Calculated properties

* Fe5Co3 (space group C2/m), -1.2% (001) biaxial strain: PBEsol magnetization M 2.22 μB per atom
* VWSSe3 (space group P3m1): PBE magnetization M 0.14 μB per atom